Task: estimate the r2SCAN+rVV10 result for a stack of MoSe2, MoSe2 and WSe2 (bottom to top) in AbA BaB AcA stacking (sites lettered from the bottom, anions in capitals, strained to a common lattice) (remark: not checked against measurements).
Answer: valence band maximum relative to the vacuum above (at Γ) -5.250 eV, share of the valence band maximum on layer 1 from the bottom 10 %, share of the valence band maximum on layer 2 from the bottom 50 %, share of the valence band maximum on layer 3 from the bottom 39 %, conduction band minimum relative to the vacuum above (at 0.56 of the way from Γ to K) -4.063 eV and share of the conduction band minimum on layer 1 from the bottom 41 %

Task: estimate the ωB97M-V//ωB97X-D3(BJ) result for gaseous Ni(CO)3(PMe3) (name: tricarbonyl(trimethylphosphine)nickel) (remark: the ion is at best metastable).
Answer: C 2p share of the extra electron's orbital in the relaxed anion 58 %, O 2p share of the extra electron's orbital in the relaxed anion 25 %, share of the extra electron's orbital in the relaxed anion that lies outside the free atoms' occupied shells 11 % and root-mean-square radius of the extra electron's orbital in the relaxed anion 2.4 Å

Task: estimate the DD-PBE0 on HSE06 geometries result for an iridium dopant on a gallium site (Ir<sub>Ga</sub>) in indium gallium zinc oxide (P2/m) (Ga and Zn ordered in rows, charge +1, spin 1/2, about Cs symmetry, nucleus: O with 1 Ir at 1.89 Å, 2 Zn at 2.05 to 2.07 Å and 1 Ga at 2.23 Å, 1.89 Å from the atom with the most spin).
Answer: isotropic ¹⁷O hyperfine coupling a -11.1 MHz, axial ¹⁷O hyperfine coupling b (A∥ = a + 2b) -21.3 MHz, quadrupole coupling eQVzz/h of ¹⁷O -8.62 MHz and net spin on the atom (in its Voronoi cell) 0.113 electrons

Q: What does ωB97M-V/SMD//B3LYP-D4 give for Si-Si bond cleavage in Si(SiH<sub>3</sub>)(OH)<sub>2</sub>-SiH<sub>3</sub> (a cluster model of silicon) by HF<sub>2</sub>⁻ in aqueous solution (extra explicit waters: 3, etchant: 1 M, mechanism: associative) (remark: this method missed its lab check)?
A: The Gibbs energy of the reactant complex relative to the separated reactants (25 °C) is 13.8 kJ/mol, the Gibbs energy of the first transition state relative to the separated reactants (Si-F forms and 2 H transfers, 25 °C) is 43.3 kJ/mol, the Gibbs energy of the first intermediate relative to the separated reactants (adduct, 25 °C) is 29.2 kJ/mol, the Gibbs energy of the second transition state relative to the separated reactants (Si-Si breaks, 25 °C) is 46.8 kJ/mol, the Gibbs energy of the second intermediate relative to the separated reactants (with the bond broken and a new group on the center, 25 °C) is 35.4 kJ/mol and the Gibbs energy of the product complex relative to the separated reactants (25 °C) is -112.0 kJ/mol.

Task: estimate the r2SCAN+rVV10 result for a gain peak (mostly the symmetric Si-H stretch of SiH2 bonded to Si) in the infrared difference spectrum (after less before, reacting groups only, field normal to the surface, 20 cm-1 line width) of the step Si2H6(g) → Si2H5* + H* (at the two atoms of one dimer (bare Si and bare Ge)) on pristine Si(001)(2×1) (2.4 nm² per periodic cell) (remark: not checked against measurements; this method's intensities are noisy on Si and Ge, and weak ones by twofold or more; the product may have lower forms).
Answer: infrared intensity gained (per cell, as that of one line of the same height) 12 km/mol

Q: What does PBE0-D3(BJ)//ωB97X-D3(BJ) give for the gas-phase dissociative electron attachment e⁻ + Ge(CH2Ph)Cl3 → Ge(CH2Ph)Cl2 + Cl⁻ (remark: not checked against measurements)?
A: The thermochemical threshold energy at 0 K is 0.38 eV.

Task: estimate the DFT (r2SCAN) result for (11-24)[1-100] symmetric tilt grain boundary in hcp Ti (remark: not checked against measurements).
Answer: work of cleaving the perfect crystal on the boundary's planes 4.09 J/m²

Task: estimate the B3LYP-D4/C-PCM with 12 explicit outer waters result for the aqueous species TiOCl<sub>2</sub>(OH)<sub>2</sub>(H<sub>2</sub>O)²⁻ (singlet with an octahedral ligand arrangement) (remark: a species often fell apart among outer waters).
Answer: mean bond length from Ti to Cl 2.910 Å, mean bond length from Ti to oxo 1.687 Å, mean bond length from Ti to hydroxide 1.892 Å, mean bond length from Ti to water 2.117 Å, number of hydrogen bonds donated to the outer waters 3 and number of hydrogen bonds accepted from the outer waters 9

Task: estimate the r2SCAN molecular dynamics result for a primary C recoil in carbon (Fd-3m) (T = 0 K, 184 atoms, CN = 4 (C), initial velocity along [-1 0.19 0], 47° off the PKA→bonded neighbor vector, impact parameter b = 0.7 Å to C 3.5 Å ahead).
Answer: greatest kinetic energy of any other atom (after a recoil of 11.9 eV) 1.3 eV, greatest kinetic energy of any other atom (after a recoil of 17.2 eV) 2.2 eV, greatest kinetic energy of any other atom (after a recoil of 20.6 eV) 3.9 eV, greatest kinetic energy of any other atom (after a recoil of 24.8 eV) 4.1 eV, greatest kinetic energy of any other atom (after a recoil of 29.7 eV) 4.2 eV and greatest kinetic energy of any other atom (after a recoil of 32.6 eV) 4.4 eV

Task: estimate the HSE06 ΔSCF on r2SCAN+rVV10 geometries result for an Al atom (in C4H10AlO; bonded to O and C, and to 2 O of the surface) of the adsorbed product of the step O-H* + AlMe2(OiPr) → O-AlMe(OiPr)* + CH4 on (101) face of alpha-cristobalite SiO<sub>2</sub> carrying 4.9 hydroxyls per square nanometre as single silanols (at a coverage of 0.61/nm²) (remark: its lab check passed, but had no case like this; its calibration, in a metal, may not carry over; the product may have lower forms).
Answer: core-level Al 2p3/2 binding energy (from the vacuum level of the adsorbate-free surface, calibrated to one measured line) 79.42 eV

Q: What does harmonic transition-state theory on optB88-vdW//rev-vdW-DF2 give for the reaction Ru(MeCp)2* → Ru(cyclo[C(CH2)CHCHCHCH])(MeCp)* + H* on Ru(0001) (remark: the same calculation in rev-vdW-DF2 missed its lab check on barriers)?
A: The log10 of the forward rate constant in s⁻¹ (200 °C) is 8.6, the log10 of the forward rate constant in s⁻¹ (300 °C) is 9.5, the log10 of the forward rate constant in s⁻¹ (400 °C) is 10.1, the log10 of the backward rate constant in s⁻¹ (300 °C, per site at unit coverages) is -6.8 and the log10 of the reaction probability per collision from the gas (300 °C) is 0.0.

Q: What does B3LYP-D4/C-PCM give for the first transition state for Si-Sn bond cleavage by F⁻ in the SiGeSn cluster model Si(OH)<sub>3</sub>-SnH<sub>3</sub> in water (3 further explicit waters, etchant at 1 mol/L, associative path; at this point: Si-F forms)?
A: The Si-Sn distance (bond to the leaving group) is 2.565 Å, the magnitude of the imaginary frequency is 124 cm-1, the Si-F distance (forming bond) is 2.177 Å and the angle between the forming bond and the bond to the leaving group is 79 degrees.

Q: What does DFT-LDA give for wurtzite GaN with Lu on 33.3% of the cation sites ((0001) film at -3% biaxial strain, one quasi-random Ga32Lu16N48 cell) (remark: not checked against measurements)?
A: The lattice constant a is 3.227 Å and the lattice constant c is 5.381 Å.

Q: What does r2SCAN+rVV10 give for GaN(0001), with OH on three in four of the top Ga atoms and H2O on the rest, after adsorbing 3.8 HCl per nm² (1.05 nm² cell) (remark: a rebuilt layer, which a real surface needn't reach; from a provisional projection; the polar slab has an unscreened field; the starting surface has a lower form)?
A: The mean ICOHP of the intact back bonds to Ga before the modification (surface N bonded to 1 H of the added atoms) is -5.75 eV and the mean ICOHP of the intact back bonds to Ga after the modification (surface N bonded to 1 H of the added atoms) is -5.64 eV.

Task: estimate the RPBE//r2SCAN+rVV10 result for the etch step *Rh + *Br → RhBr(g) (the Rh is an adatom, and takes Br from the terrace) on Rh(111) with a terrace Br coverage of 1.0 nm⁻² (0.99 nm² slab cell) (remark: not checked against measurements; its electronic state is in doubt; r2SCAN+rVV10's magnetism here may be an artefact).
Answer: reaction energy (to the adsorbed products, before desorption) -0.10 eV

Task: estimate the rev-vdW-DF2//r2SCAN+rVV10 result for the reaction MoCl5 → MoCl4* + Cl* at a full inhibitor layer of benzotriazole (bound by benzotriazole → C6H4N3* + ½ H2; 5.0 per nm²), less one molecule per cell, on pristine TiN(100) (in-plane cell area 1.78 nm²) (remark: not checked against measurements; the top may be a constrained point on the way into the layer).
Answer: transition-state energy (relative to the separated reactants) 0.75 eV and shift of the transition-state energy by the inhibitor (inhibited less uninhibited surface, each at its best site) 5.58 eV

Task: estimate the HSE06 (relaxed in HSE06) result for hydrogen interstitial defect in a-Ga-Zn-O, Ga/Zn = 1/5 (simulation cell of 150 atoms, sample ID 2, Fermi level at the conduction band bottom, energies vs. ½H<sub>2</sub>) (remark: a learned potential made the glass; not checked against measurements).
Answer: formation energy at the most stable site (charge +1) -0.88 eV, formation energy at the most stable site (charge -1, counting only the hydride at -1) -0.20 eV and formation energy at the most stable site (charge -1, as a hydroxyl beside two trapped electrons) -0.08 eV

Q: What does LDA on r2SCAN+rVV10 geometries give for a free-standing (110) film of 4 cation layers cut from non-polar orthorhombic (Pbcn) ZrO2 (indexed on a 5.0 × 5.6 × 5.2 Å cell, with 3 H2O taken up on each face per 39 Å² cell) (remark: not checked against measurements; the Pbcn crystal isn't quite a minimum; it may have no barrier to the lower form; some molecules are loosely bound and turn easily; sensitive to the arrangement of H; only metastable)?
A: The magnitude of the difference between its faces' vacuum levels is 0.00 eV.

Task: estimate the harmonic transition-state theory on optB88-vdW//rev-vdW-DF2 result for the dissociation of adsorbed (CH<sub>3</sub>)<sub>3</sub>CNH<sub>2</sub> into adsorbed CH<sub>3</sub>C(CH<sub>2</sub>)(CH<sub>3</sub>)NH<sub>2</sub> and H on Mo(110) (remark: the same calculation in rev-vdW-DF2 missed its lab check on barriers).
Answer: log10 of the forward rate constant in s⁻¹ (200 °C) 6.0, log10 of the forward rate constant in s⁻¹ (300 °C) 7.1, log10 of the forward rate constant in s⁻¹ (400 °C) 7.9, log10 of the backward rate constant in s⁻¹ (300 °C, per site at unit coverages) 2.8 and log10 of the reaction probability per collision from the gas (300 °C) 0.0

Task: estimate the PBEsol + Landauer transport result for the a fault with a vector of about [0 -0.15 0.33], which began as the W-rich antiphase boundary on (0 0 1) with displacement vector 1/3[0 0 1] in C11b WSi2 (remark: the same calculation in r2SCAN missed its lab check on pure metals' clean boundaries; it slid to another displacement vector as it relaxed; sensitive to the cell, as the crystal has few channels).
Answer: specific resistance 7.59 fΩ m², mean electron reflection probability 53.2 % and Landauer conductance per area 0.07018 ×10¹⁵ S/m²

Task: estimate the CCSD(T)//ωB97X-D3(BJ) result for the MoClBr + Cl channel of gas-phase MoCl<sub>2</sub>Br dissociation (remark: not checked against measurements).
Answer: bond dissociation energy at 0 K 3.91 eV

Q: What does PBEsol on HSE06 geometries give for interstitial H (charge +1; 0.5 Å into the amorphous SiO2 from the interface; nearest its centre are H at 0.0 Å, Si at 1.5 Å and O at 2.4 Å) in a stack of SiO<sub>2</sub> on (001) silicon (model 3) (remark: atoms' shifts narrowly missed their lab check; one small model of the interface; includes a wider rearrangement of the stack)?
A: The initial-state Si 2p binding-energy shift caused by the defect (one atom 3.1 Å from the defect's centre, the lower in value of 2 sorts there) is 0.92 eV, the initial-state Si 2p binding-energy shift caused by the defect (one atom 3.1 Å from the defect's centre, the higher in value of 2 sorts there) is 1.43 eV, the initial-state O 1s binding-energy shift caused by the defect (one atom 3.1 Å from the defect's centre) is 0.32 eV, the initial-state Si 2p binding-energy shift caused by the defect (mean over 2 atoms 3.2 Å from the defect's centre) is 0.35 eV, the initial-state Si 2p binding-energy shift caused by the defect (one atom 3.3 Å from the defect's centre) is 0.37 eV and the initial-state O 1s binding-energy shift caused by the defect (one atom 3.4 Å from the defect's centre) is 0.30 eV.

Q: What does DFT (PBEsol) give for Hf<sub>0.5</sub>Zr<sub>0.5</sub>O<sub>2</sub>:Ca (3.12 cat%) in the monoclinic P21/c phase with compensating V_O on 1.56% of sites (in-plane lattice fixed to the polar phase's (001) plane at +2% biaxial strain, most stable orientation of this phase, one Zr<sub>16</sub>Hf<sub>15</sub>CaO<sub>63</sub> special quasirandom structure) (remark: not checked against measurements)?
A: The mean static permittivity (at fixed strain) is 19.1, the static permittivity normal to the film (at fixed strain, with its long axis in the film's plane and its twofold axis in the film's plane) is 21.6, the mean optical permittivity is 5.04, the lowest principal static permittivity (at fixed strain) is 16.2, the middle principal static permittivity (at fixed strain) is 19.6 and the highest principal static permittivity (at fixed strain) is 21.6.

Q: What does ωB97M-V//ωB97X-D3(BJ) give for gaseous SeBr3 (name: selenium tribromide)?
A: The Br 4p share of the orbital emptied by vertical ionization is 59 %, the Se 4p share of the orbital emptied by vertical ionization is 36 % and the root-mean-square radius of the orbital emptied by vertical ionization is 2.3 Å.